First-principles data

r2SCAN on HSE06 geometries gives the As-O pair (As(Si)–Oᵢ) in 4H-silicon carbide (4H polytype, charge 0, spin 1/2, on the quasi-cubic site of Si, about C1 symmetry, nucleus: C with 4 Si at 1.88 to 1.90 Å, 3.6 Å from the atom with the most spin) (remark: this charge is never the stable one; probably depends on the cell's size; in a test radical the isotropic part was over 25% off the all-electron value) a ¹³C Fermi contact term a of 30.4 MHz and a b(¹³C) (where A∥ = a + 2b) of 0.25 MHz.
HSE06 predicts that the vacancy-vacancy pair (VC–VC) in carbon (C) (#227) (charge +1, spin 1/2, about Cs symmetry, nucleus: C with 4 C at 1.54 to 1.56 Å, 2.43 Å from the atom with the most spin, mean of 2 alike, the higher in isotropic coupling's size of 2 such) (remark: may be spin-contaminated) has a ¹³C Fermi contact term a of 22.3 MHz, a b(¹³C) (where A∥ = a + 2b) of 3.16 MHz, a N↑ − N↓ in the atom's Voronoi cell of 0.025 electrons, an integrated s spin density inside the atomic PAW sphere of 0.003 electrons and a spin-up minus spin-down p occupation in the atom's PAW sphere of 0.015 electrons.